Task: estimate the DFT (r2SCAN) result for Ca2Au3 (#63).
Answer: resistivity times mean free path along worst axis 21.8 ×10⁻¹⁶ Ω m²

Q: What does r2SCAN+U give for Fe3Cr2Ti(PO4)6 (#1)?
A: The bulk modulus is 139 GPa.

Q: What does DFT (r2SCAN) give for Pd4Pt5Ag2 (#12)?
A: The resistivity times mean free path along worst axis is 18.2 ×10⁻¹⁶ Ω m².

Q: What does DFT (r2SCAN) give for ThZn4Ga3 (#123)?
A: The permittivity at 633 nm (ε1) is 6.5 and the permittivity at 633 nm (ε2) is 25.